Calculated properties

We ran r2SCAN meta-GGA on pyrochlore Ca2Ta2O7 and found that its hole effective mass m_h* harmonically averaged over directions is 1.700 mₑ.
When tetragonal Fe2 Ni2 Pd1 Pt1 (P4/mmm) is calculated with GGA-PBEsol, the magnetic moment per atom is 1.23 μ_B/atom.
We ran PET-MAD-S 1.6 (machine-learned potential) on orthorhombic Cu3 Ta13 (Amm2) and found that its incompressibility is 168 GPa.
We ran r2SCAN meta-GGA on monoclinic Ni1 Si3 V1 (P2/m) and found that its DOS within ~0.2 eV of E_F is 0.383 states/eV per atom, its spin polarisation in the vicinity of the Fermi level is 36.58 % and its maximum local spin moment is 2.033 μB.
We ran GW (G0W0@HSE06) on orthorhombic H1 Li2 P1 Sr1 (Cmcm) and found that its theoretical E_gap is 2.75 eV.
When cubic Ga1 Hg1 Ir2 (Pm-3m) is calculated with r2SCAN meta-GGA, the RI at 193 nm is 2.485.
When B2 RhAl (Pm-3m) (-1% biaxial strain in the (110) plane) is calculated with r2SCAN meta-GGA, the DOS within ~0.2 eV of E_F is 0.258 states/eV per atom, the mean Fermi velocity ⟨v_F⟩ is 5.886 10⁵ m/s, the elastic strain energy is 3.641 meV per atom and the avg. in-plane stress (+ = tension) is -4.367 GPa.
When Ru2NiSn (P4/mmm) is calculated with DFT-LDA, the Θ_D (elastic) is 432.3 K.
When ZnSiO3 ilmenite is calculated with HSE06+BSE, the n(589 nm) with excitonic effects is 1.930. Experiment gives ZnSiO3 (amorphous) a refractive index of 1.65 (at 589 nm).
We ran r2SCAN meta-GGA on orthorhombic Ga1 Nb1 O4 (Pnc2) and found that its incompressibility is 203 GPa.
When tetragonal Hf1 O8 Sn2 Zr1 (P422) is calculated with r2SCAN meta-GGA, the theoretical E_gap is 3.64 eV.
We ran r2SCAN meta-GGA on AuCu2GaS4 (P1) and found that its theoretical E_gap is 0.00 eV.
When orthorhombic Ca1 Zn1 (Cmcm) is calculated with DFT-LDA, the DOS within ~0.4 eV of E_F is 0.798 states/eV per atom.
When rhombohedral Au1 O2 Sr1 (R-3m) is calculated with r2SCAN+rVV10, the mean atomic volume is 19.7 Å3/atom.
When tetragonal Cr1 P1 Pt6 (P4/mmm) is calculated with optPBE-vdW, the theoretical E_gap is 0.00 eV.
We ran GGA-PBEsol on monoclinic Co2 Ni3 Pd2 (C2/m) and found that its mean atomic volume is 11.7 Å3/atom.
When cubic Cu1 P1 Ru1 (F-43m) (fixed RuPtP cell) is calculated with GGA-PBEsol, the theoretical E_gap is 0.00 eV.
When trigonal C2 Ga2 Ti1 Zr3 (P3m1) is calculated with SOGGA11, the DOS within ~0.2 eV of E_F is 0.349 states/eV per atom.
We ran PBEsol+SOC on cubic Ga1 Mn1 Pd1 Rh1 (F-43m) and found that its magnetic moment per atom is 1.09 μ_B/atom.
We ran mBJ on cubic F4 Ge1 (I-43m) (pressure: 3 GPa) and found that its median optical excitation energy is 17.71 eV.
When Ti5Ni3 (P4/mmm) (+2.4% biaxial strain in the (001) plane) is calculated with TPSS, the DOS within ~0.2 eV of E_F is 1.082 states/eV per atom.
We ran MS0 on tetragonal Nb5 Te2 (I4/mmm) ((001)-plane biaxial strain: +1%) and found that its DOS within ~0.2 eV of E_F is 0.837 states/eV per atom.
When C18H16S2 (P21/c) (at 1.5 GPa) is calculated with HSE06+D3(BJ), the electron effective mass m* is 2.41 mₑ.
When monoclinic Ag1 O5 P1 Zr1 (C2/c) is calculated with mBJ, the theoretical E_gap is 3.30 eV.